Calculated properties

an O vacancy near the SiO₂/strained-Si₀.₇₅Ge₀.₂₅(001) interface, strain set by Si (5.7 Å into the amorphous SiO2 from interface 1, total charge 0, reaction: Si-Si + H2 → Si-H + H-Si) was studied in HISS (remark: one path at one site in one model; not checked against measurements), where its initial-state energy relative to the isolated neutral site and gas-phase H₂ equals 0.57 eV, its saddle-point energy relative to the neutral site and H₂ at infinite separation equals 2.37 eV and its final-state energy on the reaction path, measured from the unreacted neutral site and isolated H₂ equals -1.62 eV.
Within RPBE ΔSCF on r²SCAN+rVV10 geometries, an F atom (bonded to 3 Mo of the surface; one of 2 alike) of reacted XeF2 (split into Xe (on Mo) and 2 × F (on Mo)) on bare (110)-oriented molybdenum surface (θ = 0.89 nm⁻²) (remark: its lab check passed, but had no case like this; other products may be lower) is found to have a F 1s core-level binding energy relative to EF (calibrated against one experimental peak) of 684.63 eV.
Within HSE06 hybrid DFT, Si on Hf's site in HfZrO4 (Pc) (an ordered alloy, in its lowest form at each charge) (remark: not checked against measurements) is found to have a (+1/0) level relative to the valence band maximum of 1.04 eV, a ∂(ε(+1/0) − E_VBM)/∂P of 4 meV/GPa and a d[EC − ε(+1/0)]/dP of 7 meV/GPa.
Within ωB97M-V//ωB97X-D3(BJ), gaseous WOCl4(AsH3) (name: (arsine)tetrachlorooxotungsten) (remark: not checked against measurements; DFT may falsely share the charge between the ion's pieces) is found to have an adiabatic IE to a weakly bound cationic complex of fragments of 9.23 eV.